Simulation summary

Within r²SCAN, LiFeP (space group P4/nmm) is found to have a maximum local magnetic moment of 2.39 μ_B, a J_s of 0.00 T, a spin polarization ratio at the Fermi energy (absolute value) of 0.00 % and a FM stabilisation energy against the most favourable competing order of -165 meV per magnetic atom.

Mn2NiAl2B2 (space group P2/m) was studied in r²SCAN, where its maximum local magnetic moment equals 2.43 μ_B, its J_s equals 0.00 T, its spin polarization ratio at the Fermi energy (absolute value) equals 0.00 % and its FM stabilisation energy against the most favourable competing order equals -92 meV per magnetic atom.

Within r²SCAN, Sr2LaZnTe2 (space group P-3m1) is found to have a bulk modulus K of 34 GPa.

Pb₂HfTiO₆ (space group R3) was studied in r²SCAN, where its calculated Kane energy at the minimum direct band gap equals 0.30 eV.

Within r²SCAN, ZrTa₂O₇ (space group I4̄m2) is found to have a crystal density of 6.72 g cm⁻³, an energy relative to the most stable decomposition products of 16 meV per atom and a cohesive energy of 7.42 eV atom⁻¹.

TlNbSe3 (space group Cmc21) was studied in r2SCAN+rVV10, where its κ_lat along the a axis at room temperature from the phonon Boltzmann equation in r2SCAN equals 2.43 W/m-K, its lattice thermal conductivity along the b axis at room temperature (BTE, r2SCAN) equals 0.39 W/m-K, its κ_ph ∥ c (300 K, BTE, r2SCAN) equals 0.66 W/m-K, its phonon MFP at 50% of cumulative κ_L at room temperature from the Boltzmann transport equation with r2SCAN equals 3.8 nm, its isotopically pure average lattice thermal conductivity at room temperature (r2SCAN, BTE) equals 1.18 W/m-K and its four-phonon contribution to the total scattering rate of heat-carrying phonons at room temperature (BTE, r2SCAN) equals 16.0 %.

Cu₃Zn₂AsO₆ (space group R3̄c) (temperature: 300) was studied in Boltzmann equation in r2SCAN, where its mean phonon thermal conductivity at room temperature calculated with the r2SCAN functional equals 8.2 W/m-K, its lattice thermal conductivity along the least conductive direction at room temperature (BTE, r2SCAN) equals 7.45 W/m-K, its lattice thermal conductivity anisotropy ratio κ_max/κ_min at room temperature (BTE, r2SCAN) equals 1.14, its mean fractional phonon linewidth at room temperature from r²SCAN Boltzmann transport calculations equals 2.24 % and its Wigner coherence term as a fraction of the total lattice thermal conductivity at room temperature (r2SCAN, Boltzmann transport) equals 6.00 %.

Ca2MgPd6 (space group Fm-3m) was studied in r²SCAN, where its total magnetic moment per atom equals 0.00 μB/atom.

grossite (CaAl₄O₇) was studied in a learned potential, quasi-harmonic to first order, on a structure that the potential relaxed and DFT didn't, where its average linear thermal expansion coefficient at room temperature (machine-learning potential) equals 2.4 ×10⁻⁶ K⁻¹, its mean linear thermal expansion coefficient from 300 to 1000 K predicted by a machine-learning potential equals 3.9 ×10⁻⁶ K⁻¹, its average Grüneisen parameter at room temperature from a machine-learning potential equals 0.39 and its (∂P/∂T)_V at room temperature from a machine-learned interatomic potential equals 0.87 MPa/K. When it is measured, the linear thermal expansion coefficient is 5 10⁻⁶/K (273 to 1123 K).

LiSr₂Ac₃Al₂Ta₂O₁₅ (space group R3̄c) was studied in r²SCAN, where its calculated band gap equals 4.32 eV.

NaCl-type LuBi was studied in r2SCAN+rVV10, where its crystal density equals 10.87 g cm⁻³, its energy relative to the most stable decomposition products equals -300 meV per atom, its cohesive energy equals 4.50 eV atom⁻¹ and its electronic DOS g(E_F) equals 0.11 per eV per atom.

Within r²SCAN, MgGe(BO₃)₂ (space group R3̄) is found to have a modulus of rigidity of 107 GPa and a Young's modulus of elasticity of 266 GPa.

Within r2SCAN with the gap of HSE06, with independent particles, LiCuO₂ (space group C2/m) (gap: HSE06, wavelength: 365, period: 100, width: 30, height: 150) is found to have a real part of the film's complex refractive index at 365 nm of 2.93 and an optical constant k of the film at 365 nm of 0.43.

Sr₄Ga₁₀Sn₁₃ (space group I4̄3m) was studied in PBEsol, where its bulk modulus K equals 47 GPa.

Within Boltzmann equation in r2SCAN, MgGaAlO₄ (space group Imma) is found to have a Wigner coherence term as a fraction of the total lattice thermal conductivity at room temperature (r2SCAN, Boltzmann transport) of 2.85 %, a lattice thermal conductivity anisotropy ratio κ_max/κ_min at room temperature (BTE, r2SCAN) of 1.20, a lowest directional κ_L at room temperature (r2SCAN) of 23.0 W/m-K, a mean fractional phonon linewidth at room temperature from r²SCAN Boltzmann transport calculations of 0.81 % and a κ_l,avg (300 K, phonon BTE, r2SCAN) of 24.55 W/m-K.

Within r2SCAN+rVV10, the (001) surface of Fe2Se3S (space group P21) (no spin) is found to have an E_surf of 1.37 J m-2.